DFT results

- tetragonal Al7AgLa2 [P4mm, #99]: DFT (r2SCAN) permittivity at 633 nm (ε1) -4.0, permittivity at 633 nm (ε2) 29
- CsLiIn2Cl8 [R-3]: r2SCAN+rVV10 electrons per atom (filled shells, Cs 5p) 6.0, band centre from the valence band top (filled shells, Cs 5p) -5.68 eV, electrons per atom (filled shells, In 5s) 0.8, band centre from the valence band top (filled shells, In 5s) -5.88 eV, electrons per atom (filled shells, In 5p) 1.4, electrons per atom (filled shells, Cl 3p) 5.5
- ScCo3Ge2 [P6/mmm]: DFT (r2SCAN) states at the Fermi level 0.45 per eV per atom
- rhombohedral ZnYAsS [R-3m, #166]: r2SCAN shifted to the HSE06 gap refractive index at long wavelengths 3.13, electronic permittivity 9.77, refractive index at 589 nm 3.65, birefringence at long wavelengths 0.165, birefringence at 589 nm 0.335, onset of direct absorption at 1 per μm 1.89 eV
- rhombohedral NpMnBr6 [R-3, #148]: r2SCAN+U+rVV10 site moments (Mn) 4.54 μB, site moments (Np) 3.04 μB
- monoclinic Sc2Ag3GeSe6 [C2/m, #12]: DFT (r2SCAN) plasma frequency 1.85 eV, rms Fermi velocity 3.57 ×10⁵ m/s, resistivity times mean free path 56.0 ×10⁻¹⁶ Ω m², lowest plasma frequency 1.60 eV, highest plasma frequency 2.19 eV, resistivity times mean free path along best axis 42.2 ×10⁻¹⁶ Ω m²
- Ti3Nb2Al3 [Immm]: DFT (r2SCAN) resistivity times mean free path along worst axis 24.6 ×10⁻¹⁶ Ω m²
- tetragonal RuEuGe [P4/nmm, #129]: DFT (r2SCAN) net moment 2.35 μB per atom
- Ag4Sn3Te8 [R-3m]: r2SCAN+rVV10 energy of formation -0.10 eV per atom
- tetragonal Cu2EuSi2 [I4/mmm, #139], Mössbauer signal from 151Eu nuclei: DFT (r2SCAN) isomer shift against EuF3 (Eu) -7.0 mm/s, quadrupole coupling (Eu) 3.27 mm/s, field gradient Vzz (Eu) 2.60 ×10²¹ V/m², field gradient's asymmetry (Eu) 0.07
- Mn3Ni4Zn [R-3m]: DFT (r2SCAN) site moments (Zn) -0.05 μB
- monoclinic Ba6SbP2I3 [C2/m, #12]: r2SCAN+rVV10 field gradient Vzz (Sb) 4.76 ×10²¹ V/m², field gradient's asymmetry (Sb) 0.04, quadrupole coupling size (Sb) 62.5 MHz, highest NQR line (Sb) 18.7 MHz, field gradient Vzz (P) 1.20 ×10²¹ V/m², field gradient's asymmetry (P) 0.03
- monoclinic AuCe2S4 [C2/m, #12]: r2SCAN+rVV10 energy of formation -1.73 eV per atom
- cubic Ru4BaP12 [Im-3, #204]: DFT (r2SCAN) electrons per atom (filled shells, Ba 5p) 5.9, band centre from the Fermi level (filled shells, Ba 5p) -12.32 eV, electrons per atom (filled shells, Ru 4d) 7.5, band centre from the Fermi level (filled shells, Ru 4d) -1.93 eV, electrons per atom (filled shells, P 3p) 3.4, band centre from the Fermi level (filled shells, P 3p) -3.59 eV
- tetragonal BiPt2Sc2 [P4/mbm, #127]: DFT (r2SCAN) mean Bader charge (Sc) 1.66 e, mean Bader charge (Pt) -1.55 e, mean Bader charge (Bi) -0.22 e
- orthorhombic H2SeO4 [P2_12_12_1, #19]: hybrid DFT (HSE06) calculated band gap 5.73 eV
- tetragonal GaNbAu2 [P4/mmm, #123]: DFT (r2SCAN) interband ε2 (0.5 eV) 71, interband ε2 (0.75 eV) 45, interband ε2 (1 eV) 31, interband ε2 (1.25 eV) 21, interband ε2 (1.5 eV) 20, interband ε2 (2 eV) 22
- monoclinic Cd3AsI2Br [Pm, #6]: r2SCAN+rVV10 electron mass (along b) 0.15 m_e, electron mass (at 15° from the normal to the ab plane) 0.19 m_e, electron mass (at 15° from a) 0.23 m_e
- La2PtAu [Amm2]: DFT (r2SCAN) electrons per atom (filled shells, Au 5d) 9.5, band centre from the Fermi level (filled shells, Au 5d) -5.26 eV
- rhombohedral MnAg2TlBr6 [R3, #146]: r2SCAN+U+rVV10 volume 28.3 Å³ per atom
- trigonal NiTeS [P3m1, #156]: r2SCAN+rVV10 electrons per atom (filled shells, Ni 3d) 8.7, band centre from the Fermi level (filled shells, Ni 3d) -2.74 eV, electrons per atom (filled shells, Te 5s) 1.9, band centre from the Fermi level (filled shells, Te 5s) -11.90 eV, electrons per atom (filled shells, Te 5p) 3.9, band centre from the Fermi level (filled shells, Te 5p) -3.94 eV
- rhombohedral potassium cyanate (KOCN) [R3m, #160]: r2SCAN shifted to the HSE06 gap refractive index at 589 nm (across c) 1.37, refractive index at 589 nm (along c) 1.72
- ThNiSiH [P3m1]: DFT (r2SCAN) volume 15.1 Å³ per atom
- orthorhombic BiCdSrBaSb [Cmc2_1, #36]: r2SCAN+rVV10 electrons per atom (filled shells, Ba 5p) 6.0, band centre from the valence band top (filled shells, Ba 5p) -13.54 eV, electrons per atom (filled shells, Cd 4d) 10, band centre from the valence band top (filled shells, Cd 4d) -8.89 eV, electrons per atom (filled shells, Bi 6s) 1.8, band centre from the valence band top (filled shells, Bi 6s) -10.14 eV
- tetragonal NbRb2SBr5 [I4mm, #107]: r2SCAN+rVV10 band centre from the valence band top (filled shells, Br 4p) -1.86 eV
- C15H13ClN4O2 [P-1]: r2SCAN+rVV10 nearest neighbours (H–O) 0.98 Å, nearest neighbours (H–N) 1.02 Å, nearest neighbours (C–H) 1.08 Å, nearest neighbours (C–N) 1.16 Å, nearest neighbours (C–O) 1.24 Å, nearest neighbours (C–C) 1.38 Å
- rhombohedral NpKS2 [R-3m, #166]: r2SCAN+rVV10 energy above hull 0.0 meV/atom, cohesive energy 4.94 eV/atom, density 5.22 g/cm³, formation energy with spin-orbit coupling -1.895 eV/atom
- triclinic C26H34N2O4S4 [P-1, #2]: r2SCAN+rVV10 mean Bader basin volume (C) 9.2 Å³, mean Bader basin volume (H) 6.4 Å³, mean Bader basin volume (O) 15.9 Å³, mean Bader basin volume (N) 12.1 Å³, mean Bader basin volume (S) 22.2 Å³
- MgInNpBr6 [P-31c]: r2SCAN+U volume 36.0 Å³ per atom
- trigonal Mg2LaN2 [P-3m1, #164]: DFT (r2SCAN) electrons per atom (filled shells, La 5d) 2.0, band centre from the Fermi level (filled shells, La 5d) -2.52 eV, electrons per atom (filled shells, La 4f) 0.2, band centre from the Fermi level (filled shells, La 4f) -2.52 eV, electrons per atom (filled shells, N 2p) 4.6, band centre from the Fermi level (filled shells, N 2p) -3.44 eV
- cubic AgCu4Tm [F-43m, #216]: DFT (r2SCAN) states at the Fermi level per eV per atom of its element (Tm 5d) 1.08, states at the Fermi level per eV per atom of its element (Cu 3d) 0.18, states at the Fermi level per eV per atom of its element (Ag 4d) 0.026
- triclinic NiH10P4O16 [P-1, #2]: r2SCAN+U+rVV10 energy above hull 0.0 meV/atom, density 2.60 g/cm³